First-principles data

Task: estimate the r2SCAN+U result for Mn$_5$O$_{12}$V$_4$ (C2/c).
Answer: average volume per atom 11 A^3/atom

Task: estimate the DFT-r2SCAN result for FeO$_6$TaTi (P4$_2$nm).
Answer: average volume per atom 11 A^3/atom